First-principles data

* Co3FeSi2 (space group Cm), ordered, space group Cm, 38% unlike pairs: r²SCAN (remark: doubtful: the cell isn't fully relaxed) volume per atom 11 Å³ per atom